DFT results

Si, Ag at a substitutional site, spin magnetic moments of 1 and 2 μB in charge states 0 and -1, respectively
functional: DFT-r2SCAN
remark: the spin is unsure; other motions may carry the capture; such barriers missed their lab check, and real ones can be far lower
nonradiative hole capture barrier in the Marcus approximation, charge state -1 before capture: 0.80 eV

m-HfO$_{2}$, Te substituting for O, at the O site with 4 Hf neighbors (average distance 2.20 Å), spin moment 0 μB in the +6 charge state and 1 μB in the +5 charge state
functional: HISS
remark: it has rearranged away from the named sites; one charge is never the lowest (negative U); an unsure charge correction; one vibration describes it poorly; such barriers missed their lab check, and real ones can be far lower
Marcus electron-capture barrier, q = +6: 0.77 eV